First-principles data

[r²SCAN+rVV10//rev-vdW-DF2] CHCCHCHCC + O → CCCHCHCC + OH reaction with all species adsorbed on Rh(100) (remark: the same calculation in rev-vdW-DF2 missed its lab check): activation barrier from the separately adsorbed reactants = 1.45 eV
[RPBE//rev-vdW-DF2] the reaction Ru(Me-amd)2(CO)2* + O* → Ru(CH3NC(CH3)NCH2)(Me-amd)(CO)2* + OH* on Ru(0001) precovered with 7.5 O per nm², 1.59 nm² cell, Me-amd: N,N'-dimethylacetamidinate: activation barrier from the separately adsorbed reactants = 1.81 eV
[optB88-vdW//rev-vdW-DF2] reaction Ir(MeCp)(chd)* + O* → Ir(MeCp)* + cyclo[CH(O)CHCH2CH2CHCH]* on Ir(100), chd: 1,3-cyclohexadiene (remark: the same calculation in rev-vdW-DF2 missed its lab check; an adsorbate's ring lies on the surface, and has nearly left its metal; the path may rise further; the barrier may be far too high, as the path may not begin at the reactant's lowest pose; only an estimate, as no saddle converged): activation barrier from the separately adsorbed reactants = 1.36 eV